S substituting for Si at the Σ11 (113)[11̄0] symmetric tilt grain boundary in fluorite CoSi₂, GB solute coverage = 1.07 atoms nm⁻²
functional: DFT (PBEsol)
remark: not checked against measurements
segregation energy at the most favourable site relative to the corresponding bulk CoSi₂ site, negative if bound: -0.38 eV